Calculated properties

LuHOS (space group #11); HSE06; volume per atom: 14.8 Å^3/atom
NbO-type WN, (1 1 0) surface, t_film = 12.5 Å; HSE06 (remark: doubtful: it includes the strain energy of another functional's geometry); surface energy per unit area: 3.67 J/m^2
strontium niobium nitride (Sr2NbN3) (space group #15), P_N defect (site 3 of 4), on 1 of 12 sublattice sites; r2SCAN; substitution energy E_sub: 0.57 eV
CsPbSe3 (space group P-1); PBEsol (remark: doubtful); electron band mass: 0.36 m0
V-Ru-Ga compound V3Ru2Ga2 (space group #166), (10-11) surface, t_film = 3.6 Å; PBEsol; surface energy per unit area: 2.81 J/m^2
Hf-Fe-Ir compound Hf2FeIr (space group #123); r2SCAN; density of electronic states g(E) within roughly 0.4 eV on either side of the Fermi level: 0.566 states/eV per atom; spin polarization near EF: 14.65 %; maximum atom-resolved spin moment: 1.618 Bohr magnetons
Ba3Ag2Sn2 (space group C2/m), (010) surface, 12.4 Å film; AM05; density of electronic states g(E) within roughly 0.2 eV on either side of the Fermi level: 0.519 states/eV per atom
Ag2ZnSiSe2Te2 (space group #42); PBEsol; density of electronic states g(E) within roughly 0.4 eV on either side of the Fermi level: 0.091 states/eV per atom